| Crystal | Case | Functional | Remark | Result |
|---|---|---|---|---|
| As in place of one Ti atom in the top plane of the Si/Ti-terminated C54-TiSi2(131) surface | lattice parameters a < b < c | r2SCAN+rVV10 on rescaled rev-vdW-DF2 geometries | the same calculation in rev-vdW-DF2 missed its lab check on pure metals; metastable, as the impurity lies lower away from the site | reaction energy of As-for-Ti substitution by AsH3 gas, with 3/2 H2(g) and solid Ti as by-products 0.71 eV; E_seg (vs. equivalent site 4.6 Å deep, negative when this site is preferred) -3.01 eV |
| amorphous Al2O3 with 7.2 OH per nm² | H2 adsorbed on a full inhibitor layer of trichloro(propyl)silane (bound by Si(nPr)Cl3 + H* → SiC3H7Cl2* + HCl; 2.7 per nm²), 1.11 nm² cell, gas at 10 Pa | transition-state theory on r2SCAN+rVV10 | this method missed its lab check on layers' densities and losses; one patch of a glass that a learned potential made; the slab has a lower form | common logarithm of the fraction of sites occupied by the intact molecule at equilibrium at 250 °C, disregarding reactions -7.2 |